Simulation summary

We ran r²SCAN+D3(BJ)-ATM on Al₂₆TeP₂₇ (F-43m) (remark: doubtful) and found that its maximum spin magnetic moment on a single atom is 0.046 Bohr magnetons. We ran HSE06 hybrid DFT on MgMn₂Zn₃Se₆ (P-62m) and found that its maximum spin magnetic moment on a single atom is 4.506 Bohr magnetons. When the (101) facet of Co₂TlSe₂ (I4/mmm) (7.3-Å-thick slab) is calculated with HSE06 hybrid DFT (remark: doubtful: the run may have ended in a false, metastable or unconverged electronic or spin state), the maximum spin magnetic moment on a single atom is 0.092 Bohr magnetons. We ran GGA-PBEsol on substitutional Co on the Ag site (site 1 of 3) in Y₃Ag₄InS₈ (C2/m) (1 out of 8) and found that its maximum spin magnetic moment on a single atom is 1.903 Bohr magnetons. When substitutional Mo on the La site (site 1 of 2) in cubic La₂O₃ (1 out of 16) is calculated with r2SCAN meta-GGA (remark: doubtful), the maximum spin magnetic moment on a single atom is 2.039 Bohr magnetons. When a sheet of FePd2O6 (P-31m) (1 layer) is calculated with rVV10, the maximum spin magnetic moment on a single atom is 1.672 Bohr magnetons. When BaY₂NiO₅ (Immm) is calculated with HISS (remark: not the ground state), the maximum spin magnetic moment on a single atom is 1.722 Bohr magnetons. We ran MS1 on Rb₂Mn₃O₄ (P-1) (remark: not the ground state) and found that its maximum spin magnetic moment on a single atom is 4.457 Bohr magnetons. When the (100) facet of NpOS (P4/nmm) (9.4-Å-thick slab) is calculated with GGA-PBEsol, the maximum spin magnetic moment on a single atom is 2.861 Bohr magnetons. When a (100)-cut slab of Rb₃NiO₂ (ca. 9 Å thick, outermost rubidium exchanged for potassium) is calculated with HSE06 hybrid DFT, the maximum spin magnetic moment on a single atom is 0.936 Bohr magnetons. When Mg3MnO4 (Cmmm) is calculated with N12, the maximum spin magnetic moment on a single atom is 4.331 Bohr magnetons. When a (11-20)-cut slab of RbCrVCl₆ (ca. 9 Å thick, outermost chlorine exchanged for bromine) is calculated with r2SCAN meta-GGA, the maximum spin magnetic moment on a single atom is 3.221 Bohr magnetons. We ran r2SCAN meta-GGA on substitutional Mo on the Al site (6-fold site) in θ-Al₂O₃ (1 out of 12) (remark: doubtful: differences from other cells or methods may come from unequal k-meshes, smearings or other settings) and found that its maximum spin magnetic moment on a single atom is 1.922 Bohr magnetons. We ran r2SCAN meta-GGA on substitutional N on the O site in Cu₆MoO₈ (Pm-3) (1 out of 16) and found that its maximum spin magnetic moment on a single atom is 1.357 Bohr magnetons. When In substituting for Mg in MgCd3Po4 (I-42m) (1 in 4) is calculated with HSE06 hybrid DFT, the maximum spin magnetic moment on a single atom is 0.054 Bohr magnetons. When an atomically thin sheet of CrGaSe₃ (Cmc2₁) (2-layer) is calculated with DFT-LDA, the maximum spin magnetic moment on a single atom is 3.315 Bohr magnetons. We ran HSEsol on K2OsBr6 (Fm-3m) and found that its maximum spin magnetic moment on a single atom is 1.536 Bohr magnetons. We ran GGA-PBEsol on a neutral Al-site vacancy in a sheet of AlOCl (supercell of 24 atoms) and found that its maximum spin magnetic moment on a single atom is 0.891 Bohr magnetons. We ran HSE03 on W₃VS₇Te (P3m1) and found that its maximum spin magnetic moment on a single atom is 1.000 Bohr magnetons. We ran HSE06 hybrid DFT on the (110) facet of K₂NaCrF₆ (Fm-3m) (8.8-Å-thick slab) and found that its maximum spin magnetic moment on a single atom is 2.573 Bohr magnetons. We ran TASK on substitutional Cl on the S site (site 1 of 2) in ZrS₂ (P6₃mc) (1 out of 16) and found that its maximum spin magnetic moment on a single atom is 0.194 Bohr magnetons. When a neutral Li-site vacancy in LiHSe (Cc) (supercell of 72 atoms) is calculated with HSE06 hybrid DFT, the maximum spin magnetic moment on a single atom is 0.044 Bohr magnetons. When Cr₄VTe₈ (P-3m1) is calculated with HSE12s, the maximum spin magnetic moment on a single atom is 3.505 Bohr magnetons. We ran vdW-DF-C09 on the (110) facet of MnAlSi (I4mm) (10.6-Å-thick slab) and found that its maximum spin magnetic moment on a single atom is 2.018 Bohr magnetons.